Calculated properties

compound  symmetry  system  method  remark  result
4H-CSi  -  F_C center, on the quasi-cubic site of C, net spin 1 μB at charge 0 and 0 μB at charge -1, in a metastable form at charge -1  HSE06 hybrid DFT  such barriers missed their lab check, and real ones can be far lower  classical capture barrier from the configuration-coordinate curves (electron capture at charge 0) 0.10 eV; Marcus capture barrier (electron capture at charge 0) 0.10 eV
diamond cubic Si  Fd-3m  H_i-C_i pair, net spin 0 μB at charge +1 and 1 μB at charge 0  r2SCAN meta-GGA  such barriers missed their lab check, and real ones can be far lower  classical capture barrier from the configuration-coordinate curves (hole capture at charge 0) 0.05 eV
monoclinic HfO2  -  C_O center, on the O site with 3 Hf neighbours at a mean 2.08 Å, net spin 0 μB at charge +4 and 1 μB at charge +3, in a metastable form at charge +3  HISS  it has rearranged away from the named sites; the host also self-traps holes; such barriers missed their lab check, and real ones can be far lower  classical capture barrier from the configuration-coordinate curves (hole capture at charge +3) 0.51 eV; Marcus capture barrier (hole capture at charge +3) 0.67 eV
GaInO4Zn  P2/m  V_O-Al_Zn pair, with its cations ordered, on the O site with 3 In + 1 Zn neighbours at a mean 2.12 Å, net spin 1 μB at charge +2 and 0 μB at charge +1, in a metastable form at charge +1  HISS  one charge is never the lowest (negative U); the pair isn't bound at some charges; such barriers missed their lab check, and real ones can be far lower  classical capture barrier from the configuration-coordinate curves (electron capture at charge +2) 0.00 eV; Marcus capture barrier (electron capture at charge +2) 0.00 eV; classical capture barrier from the configuration-coordinate curves (hole capture at charge +1) 0.99 eV; Marcus capture barrier (hole capture at charge +1) 1.16 eV
α-GaN  -  Ca_Ga center, net spin 1 μB at charge 0 and 0 μB at charge -1  HSE06 hybrid DFT  such barriers missed their lab check, and real ones can be far lower  classical capture barrier from the configuration-coordinate curves (electron capture at charge 0) 1.63 eV
β-Si3N4  P63/m  Zn on Si's site, net spin 1 μB at charge +1 and 2 μB at charge 0  r2SCAN meta-GGA  the spin is unsure; a lower electronic state was found; one vibration describes it poorly; the carrier changes its orbital on the way; one charge would lose its carrier to a band; from an extrapolated curve; such barriers missed their lab check, and real ones can be far lower  classical capture barrier from the configuration-coordinate curves (hole capture at charge 0) 1.33 eV; Marcus capture barrier (hole capture at charge 0) 1.53 eV
zinc-blende InP  F-43m  Au on In's site, net spin 3 μB at charge +1 and 2 μB at charge 0  DD-r2SCAN  the spin is unsure; from an extrapolated curve; such barriers missed their lab check, and real ones can be far lower  classical capture barrier from the configuration-coordinate curves (electron capture at charge +1) 2.34 eV
monoclinic O2Zr  P21/c  Hg_Zr center, net spin 1 μB at charge -3 and 0 μB at charge -4  HISS  one charge is never the lowest (negative U); it has rearranged away from the named sites; such barriers missed their lab check, and real ones can be far lower  classical capture barrier from the configuration-coordinate curves (electron capture at charge -3) 0.00 eV; Marcus capture barrier (electron capture at charge -3) 0.00 eV